First-principles data

compound; system; functional; remark; result
stepped H-terminated 4H-SiC(000-1) surface with bilayer-high steps; "reaction CH4(g) + H* → CH3* + H2(g) (exchange with a surface group; the two bonds swap partners) at a surface Si atom at a step's edge, surface cell area 2.62 nm²"; transition-state theory on ωB97M-V//r2SCAN+rVV10; not checked against measurements; "log10 of the number of barrier crossings per second per free site from the gas at 1 Torr, 1100 °C -9.4; log10 of the number of barrier crossings per second per free site from the gas at 1 Torr, 1350 °C -7.3; log10 of the number of barrier crossings per second per free site from the gas at 1 Torr, 1600 °C -5.7"
a-Si3N4 (NH2 areal density = 4.3 nm⁻², NH areal density = 4.3 nm⁻²); etch step (*N)2(*NH)Si(NH2) + H2O(g) → (*N)(*NH)Si(NH2)(OH) + *NH (H2O breaking the Si-N back bond (to *N)), four-coordinate Si site, Si-N = 1.71/1.71/1.81/1.85 Å in the initial state, 1.85 Å bond dissociates, 1.16 nm² periodic cell; transition-state theory on HSE06-D3(BJ)//r2SCAN+rVV10; "r2SCAN+rVV10 missed its lab check on barriers; a higher saddle may lie on the way; its edge-sharing tetrahedra may be unusually reactive; one patch of a glass that a learned potential made; one site of one small amorphous model; the surface is metastable, as it has a lower form"; "decadic logarithm of the barrier-crossing frequency per vacant site in s⁻¹ from the gas at 1 Torr and 25 °C -15.0; decadic logarithm of the barrier-crossing frequency per vacant site in s⁻¹ from the gas at 1 Torr and 250 °C -8.0; decadic logarithm of the barrier-crossing frequency per vacant site in s⁻¹ from the gas at 1 Torr and 600 °C -4.3; base-10 logarithm of the first-order rate constant in s⁻¹ for reaction of the adsorbed reactant at 25 °C -14.7; base-10 logarithm of the first-order rate constant in s⁻¹ for reaction of the adsorbed reactant at 250 °C -3.3; base-10 logarithm of the first-order rate constant in s⁻¹ for reaction of the adsorbed reactant at 600 °C 2.6"